formula	system	functional	remark	result
P21/c HfO2 with 6.25% of the cations replaced by Ba, charge-balanced by O vacancies at 3.12% site concentration	clamped to the polar phase's (111) plane at +2% biaxial strain, in its own lowest orientation, one quasi-random Hf30Ba2O62 cell	GGA-PBEsol	not checked against measurements; the monoclinic phase is strongly distorted	mean static permittivity (at fixed strain) 26.7; static permittivity normal to the film (at fixed strain, with its long axis at about 55° to the film's normal, its twofold axis at about 55° to the film's normal and the normal within its acute angle) 22.3; mean optical permittivity 4.86; lowest principal static permittivity (at fixed strain) 19.1; middle principal static permittivity (at fixed strain) 24.1; highest principal static permittivity (at fixed strain) 37.0
t-phase HfO2 (space group P42/nmc) with 12.5 cation% Al and 6.25 cation% Mo	stress-free, one quasi-random Hf26Al4Mo2O64 cell	HSE	the same calculation in r2SCAN+rVV10 missed its lab check; the tetragonal cell is distorted, and is tetragonal only on average	mean static permittivity (at fixed strain) 27.4; lowest principal static permittivity (at fixed strain) 17.7; middle principal static permittivity (at fixed strain) 28.9; highest principal static permittivity (at fixed strain) 35.5
anatase TiO2:Nd,Ta (1 Nd and 1 Ta at Ti sites, 16-formula-unit cell)	lowest arrangement found, stress-free, space group Pm, the ideal anatase cell's axes a ≤ b, single domain at 0 K and fixed strain	LDA	the same calculation in r2SCAN+rVV10 missed its lab check; a very soft mode makes the permittivity uncertain along one axis; functionals disagree over twofold along one direction; functionals disagree on whether it's polar; the cell is polar, so this may be a frozen ferroelectric's response	mean static permittivity 129; static permittivity along a 37.8; static permittivity along b 325; static permittivity along c 23.8
t-phase ZrO2 (space group P42/nmc) with 3.12 cation% Si and 3.12 cation% Ti	stress-free, one quasi-random Zr30SiTiO64 cell	LDA	the same calculation in r2SCAN+rVV10 missed its lab check	mean static permittivity (at fixed strain) 38.0; lowest principal static permittivity (at fixed strain) 23.8; middle principal static permittivity (at fixed strain) 43.0; highest principal static permittivity (at fixed strain) 47.3
P21/c Hf0.5Zr0.5O2 with 6.25% of the cations replaced by Mg and 12.5% by Ta	stress-free, one quasi-random Hf13Zr13Ta4Mg2O64 cell	r2SCAN+rVV10	-	mean static permittivity (at fixed strain) 19.1; lowest principal static permittivity (at fixed strain) 15.7; middle principal static permittivity (at fixed strain) 19.9; highest principal static permittivity (at fixed strain) 21.8
CaTiO3-based perovskite alloy with 1 In on the Ti sublattice and 1 F on the O sublattice per 8 formula units	lowest arrangement found, stress-free, space group P1, pseudocubic axes a ≤ b ≤ c, single domain at 0 K and fixed strain	LDA	the same calculation in r2SCAN+rVV10 missed its lab check; functionals disagree on how polar it is; the cell is polar, so this may be a frozen ferroelectric's response; r2SCAN+rVV10 overestimates undoped CaTiO3's permittivity	mean static permittivity 138; static permittivity along a 99.0; static permittivity along b 215; static permittivity along c 99.8
(La, Sc) co-doped Ruddlesden-Popper Sr4Ti3O10 (2 La on Sr sites and 2 Sc on Ti sites per 2 formula units)	lowest arrangement found, stress-free, space group P1, the ideal Ruddlesden-Popper cell's axes a ≤ b, single domain at 0 K and fixed strain	r2SCAN+rVV10 with PBEsol's Born charges and ε∞	this method missed its lab check; the Ruddlesden-Popper cell can't hold tilts that may lower it; the cell is polar, so this may be a frozen ferroelectric's response	mean static permittivity 67.3; static permittivity along a 95.6; static permittivity along b 81.0; static permittivity along c 25.2
Ti-substituted Hf0.75Zr0.25O2 with the tetragonal P42/nmc structure and an Ti cation fraction of 3.12%	stress-free, one quasi-random Hf23Zr8TiO64 cell	r²SCAN	the same calculation in r2SCAN+rVV10 missed its lab check; functionals disagree widely	mean static permittivity (at fixed strain) 98.7; lowest principal static permittivity (at fixed strain) 17.6; middle principal static permittivity (at fixed strain) 134.1; highest principal static permittivity (at fixed strain) 144.5